First-principles data

DFT-r2SCAN predicts that Ni₄P₂O₉ (Pnma) has a max. atomic spin moment m_s of 1.688 μ_B.